monoclinic HoRh3O6 (C2/m)
functional: DFT (r2SCAN)
mass per unit volume: 7.72 g/cm³

cubic MgMn3S4 (Pm-3m)
functional: DFT (r2SCAN)
mass per unit volume: 3.80 g/cm³
formation energy ΔEcp relative to the most competing phases: 34 meV atom⁻¹
cohesive energy (E_coh): 4.13 eV per atom

orthorhombic Mg3Cu2Sn3 (Amm2)
functional: DFT (r2SCAN)
mass per unit volume: 5.58 g/cm³
cohesive energy (E_coh): 2.95 eV per atom
DOS at the Fermi level: 0.337 per eV per atom

Sc3Ru (I-42m)
functional: DFT (r2SCAN)
mass per unit volume: 4.72 g/cm³
formation energy ΔEcp relative to the most competing phases: 49 meV atom⁻¹
cohesive energy (E_coh): 4.93 eV per atom
DOS at the Fermi level: 0.85 per eV per atom

orthorhombic NiNbTe2 (Pmna)
functional: r2SCAN+rVV10
mass per unit volume: 7.42 g/cm³
formation energy ΔEcp relative to the most competing phases: -35 meV atom⁻¹
cohesive energy (E_coh): 4.67 eV per atom
DOS at the Fermi level: 0.49 per eV per atom

tetragonal KFeZnAs2 (I-4m2)
functional: DFT (r2SCAN)
mass per unit volume: 4.55 g/cm³
cohesive energy (E_coh): 2.98 eV per atom

rhombohedral RaZr4S8 (R3m)
functional: DFT (r2SCAN)
mass per unit volume: 3.83 g/cm³
formation energy ΔEcp relative to the most competing phases: 5 meV atom⁻¹
cohesive energy (E_coh): 5.62 eV per atom
DOS at the Fermi level: 0.39 per eV per atom

monoclinic HBO2 (Cc)
functional: r2SCAN+D4
mass per unit volume: 2.63 g/cm³
formation energy ΔEcp relative to the most competing phases: 39 meV atom⁻¹
expt.: HBO2 (phase not stated): density = 2.486 g/cm³

trigonal Li2ThSb2 (P-3m1)
functional: r2SCAN+rVV10
mass per unit volume: 6.07 g/cm³
formation energy ΔEcp relative to the most competing phases: 10 meV atom⁻¹
cohesive energy (E_coh): 3.94 eV per atom

hexagonal Rb2Ga12Se13 (P-6)
functional: r2SCAN+rVV10
mass per unit volume: 4.21 g/cm³
formation energy ΔEcp relative to the most competing phases: 32 meV atom⁻¹
cohesive energy (E_coh): 3.47 eV per atom

orthorhombic PbBiAsTe (Pmm2)
functional: vdW-DF3-opt2
mass per unit volume: 8.10 g/cm³
DOS at the Fermi level: 0.036 per eV per atom

orthorhombic KCuTiS3 (Cmcm)
functional: DFT (r2SCAN)
mass per unit volume: 3.40 g/cm³
formation energy ΔEcp relative to the most competing phases: 17 meV atom⁻¹
cohesive energy (E_coh): 4.34 eV per atom

tetragonal LiYO2 (P-4n2)
functional: DFT (r2SCAN)
mass per unit volume: 4.35 g/cm³
cohesive energy (E_coh): 5.93 eV per atom
expt.: LiYO2 (phase not stated): density = 4.12 g/cm³

Rb3PdF5 (Pnma)
functional: r2SCAN+rVV10
mass per unit volume: 4.13 g/cm³
formation energy ΔEcp relative to the most competing phases: 11 meV atom⁻¹
cohesive energy (E_coh): 3.76 eV per atom

tetragonal CaV2O6 (I4/mmm)
functional: DFT (r2SCAN)
mass per unit volume: 3.38 g/cm³
formation energy ΔEcp relative to the most competing phases: 136 meV atom⁻¹
cohesive energy (E_coh): 5.84 eV per atom

monoclinic Tl2SeO3 (C2/m)
functional: r2SCAN+rVV10
mass per unit volume: 7.58 g/cm³
cohesive energy (E_coh): 3.57 eV per atom

zircon-type YAsO4 (I41/amd)
functional: DFT (r2SCAN)
mass per unit volume: 4.81 g/cm³
formation energy ΔEcp relative to the most competing phases: -188 meV atom⁻¹
expt.: density = 4.866 g/cm³ (chernovite, single crystal, calculated from X-ray cell)

tetragonal NiIrBe3 (I4mm)
functional: DFT (r2SCAN)
mass per unit volume: 9.66 g/cm³
cohesive energy (E_coh): 5.10 eV per atom
DOS at the Fermi level: 0.298 per eV per atom

rhombohedral TiNb8Ga (R3m)
functional: DFT (r2SCAN)
mass per unit volume: 8.14 g/cm³
formation energy ΔEcp relative to the most competing phases: 65 meV atom⁻¹
cohesive energy (E_coh): 5.97 eV per atom
DOS at the Fermi level: 1.15 per eV per atom

tetragonal LiTiSiAs (P4/nmm)
functional: DFT (r2SCAN)
mass per unit volume: 4.37 g/cm³
formation energy ΔEcp relative to the most competing phases: 61 meV atom⁻¹
cohesive energy (E_coh): 4.16 eV per atom
DOS at the Fermi level: 0.25 per eV per atom

rhombohedral PbZrI6 (R3)
functional: rev-vdW-DF2
mass per unit volume: 5.34 g/cm³

tetragonal Mg3Rh4As (P4/mmm)
functional: DFT (r2SCAN)
mass per unit volume: 8.03 g/cm³
cohesive energy (E_coh): 4.29 eV per atom
DOS at the Fermi level: 0.226 per eV per atom

tetragonal LiTiIr2 (I4/mmm)
functional: DFT (r2SCAN)
mass per unit volume: 13.55 g/cm³
formation energy ΔEcp relative to the most competing phases: 40 meV atom⁻¹
cohesive energy (E_coh): 5.80 eV per atom
DOS at the Fermi level: 0.52 per eV per atom

cubic BaCd (Pm-3m)
functional: DFT (r2SCAN)
mass per unit volume: 5.45 g/cm³
formation energy ΔEcp relative to the most competing phases: -24 meV atom⁻¹
cohesive energy (E_coh): 1.90 eV per atom
DOS at the Fermi level: 0.71 per eV per atom

cubic CaYCdIn (F-43m)
functional: DFT (r2SCAN)
mass per unit volume: 5.49 g/cm³
formation energy ΔEcp relative to the most competing phases: -2 meV atom⁻¹
cohesive energy (E_coh): 2.93 eV per atom
DOS at the Fermi level: 0.43 per eV per atom

cubic Sc4GeAs3 (Pm-3m)
functional: DFT (r2SCAN)
mass per unit volume: 4.80 g/cm³
formation energy ΔEcp relative to the most competing phases: 72 meV atom⁻¹
cohesive energy (E_coh): 4.92 eV per atom
DOS at the Fermi level: 0.26 per eV per atom

NaAg5Se (P4/nmm)
functional: r2SCAN+rVV10
mass per unit volume: 8.13 g/cm³
formation energy ΔEcp relative to the most competing phases: 24 meV atom⁻¹
cohesive energy (E_coh): 3.10 eV per atom
DOS at the Fermi level: 0.19 per eV per atom

tetragonal Li2IrH2 (I4/mmm)
functional: DFT (r2SCAN)
mass per unit volume: 7.72 g/cm³
cohesive energy (E_coh): 3.34 eV per atom
DOS at the Fermi level: 0.204 per eV per atom

LiBaVO4 (I-4)
functional: DFT (r2SCAN)
mass per unit volume: 3.98 g/cm³
formation energy ΔEcp relative to the most competing phases: 37 meV atom⁻¹
cohesive energy (E_coh): 5.69 eV per atom

tetragonal TaO(PO4) (P41)
functional: DFT (r2SCAN)
mass per unit volume: 5.39 g/cm³
formation energy ΔEcp relative to the most competing phases: 45 meV atom⁻¹
cohesive energy (E_coh): 6.42 eV per atom

NaYTl2 (Fm-3m)
functional: DFT (r2SCAN)
mass per unit volume: 8.21 g/cm³
formation energy ΔEcp relative to the most competing phases: 33 meV atom⁻¹
cohesive energy (E_coh): 2.66 eV per atom
DOS at the Fermi level: 0.26 per eV per atom

tetragonal Tc3Al (P4/mmm)
functional: DFT (r2SCAN)
mass per unit volume: 9.48 g/cm³
formation energy ΔEcp relative to the most competing phases: 129 meV atom⁻¹
cohesive energy (E_coh): 5.81 eV per atom
DOS at the Fermi level: 0.71 per eV per atom